We ran r2SCAN on Sr₃Mn₂O₈ (strontium manganese oxide) (space group R-3m, no. 166) and found that its net magnetic moment is 0.0 μB/atom. When ScTiN (scandium titanium nitride) (space group R-3m, no. 166) is calculated with r2SCAN (remark: the magnetic order is undecided), the net magnetic moment is 0.0 μB/atom. We ran r2SCAN on Co₂ZnGe₂ (cobalt zinc germanide) (space group P-3m1, no. 164) and found that its net magnetic moment is 0.0 μB/atom. When K4Bi2S (space group C2/m) is calculated with r2SCAN+rVV10, the net magnetic moment is 0.0 μB/atom. When TaIn₆Bi₆AcBa₁₄O₄₂ (space group R-3, no. 148) is calculated with r2SCANh, the net magnetic moment is 0.0 μB/atom. We ran r2SCAN on BaGe4O9 (space group C2) and found that its net magnetic moment is 0.0 μB/atom. We ran r2SCAN on intermetallic TiPt₂Cd (space group Pmmn, no. 59) and found that its net magnetic moment is 0.0 μB/atom. When SrPbW₂O₈ (strontium lead tungsten oxide) (space group I-4, no. 82) is calculated with r2SCAN+rVV10, the net magnetic moment is 0.0 μB/atom. When manganese uranate (space group Pbcn, no. 60) is calculated with r2SCAN, the net magnetic moment is 0.8 μB/atom. When LaPtThN₃ (lanthanum platinum thorium nitride) (space group P-1, no. 2) is calculated with r2SCAN, the net magnetic moment is 0.0 μB/atom. We ran r2SCAN+rVV10 on AcThO2N (space group P-3m1) and found that its net magnetic moment is 0.0 μB/atom. When intermetallic DyMgCu₄ (space group F-43m, no. 216) is calculated with r2SCAN (remark: 4f moments left out), the net magnetic moment is 0.0 μB/atom. When RbScF₄ (rubidium scandium fluoride) (space group Cmc2₁, no. 36) is calculated with r2SCAN, the net magnetic moment is 0.0 μB/atom. We ran r2SCAN+rVV10 on InCdCs₂OF₅ (space group I4mm, no. 107) and found that its net magnetic moment is 0.0 μB/atom. We ran r2SCAN+rVV10 on NbTe₂Se₂ (space group C2/c, no. 15) and found that its net magnetic moment is 0.0 μB/atom. When CuV3O9 (space group P-6c2) is calculated with r2SCAN (remark: the magnetic order is undecided), the net magnetic moment is 0.2 μB/atom. When Sc₄Se₃SCl₄ (space group P3m1, no. 156) is calculated with r2SCAN+D4, the net magnetic moment is 0.0 μB/atom. We ran r2SCAN on CsSc2ThTe2 (space group P-3m1) and found that its net magnetic moment is 0.0 μB/atom. When intermetallic CsPt₅Ga₈ (space group P4/mmm, no. 123) is calculated with r2SCAN, the net magnetic moment is 0.0 μB/atom. We ran r2SCAN on TlNb2O5 (space group Pnma) and found that its net magnetic moment is 0.0 μB/atom. We ran HSE06+D3 on CdMgGe₂N₄ (space group P2₁, no. 4) and found that its net magnetic moment is 0.0 μB/atom. When InLi₃Se₂Cl₂ (space group P-4m2, no. 115) is calculated with r2SCAN+rVV10, the net magnetic moment is 0.0 μB/atom. When KTcO₃ (potassium technetium oxide) (space group Pm-3m, no. 221) is calculated with r2SCAN+rVV10, the net magnetic moment is 0.0 μB/atom. We ran r2SCAN on CoY₃Si₃I (space group R3m, no. 160) and found that its net magnetic moment is 0.0 μB/atom. We ran r2SCAN on Ni₃IrPt₆B (nickel iridium platinum boride) (space group Cmcm, no. 63) and found that its net magnetic moment is 0.4 μB/atom. We ran HSEsol on Ba2LuMgH3O3 (space group R3m) and found that its net magnetic moment is 0.0 μB/atom. We ran r2SCAN on tantalum digermanide (space group Fddd, no. 70) and found that its net magnetic moment is 0.0 μB/atom. When HgBa₃Na₂Po₂Te₂ (space group R-3m, no. 166) is calculated with r2SCAN+rVV10, the net magnetic moment is 0.0 μB/atom. We ran HSE06 on Cs3(SH)2(SeH) (space group P-1) and found that its net magnetic moment is 0.0 μB/atom. We ran r2SCAN+U on HfThCu₇Ba₁₆Te₇O₄₈ (space group Amm2, no. 38) (remark: the magnetic order is undecided) and found that its net magnetic moment is 0.0 μB/atom. When MgHf₃B₈ (magnesium hafnium boride) (space group P6/mmm, no. 191) is calculated with r2SCAN, the net magnetic moment is 0.0 μB/atom. When SrLa2Sb2Se3 (space group P4/nmm) is calculated with r2SCAN+rVV10, the net magnetic moment is 0.0 μB/atom.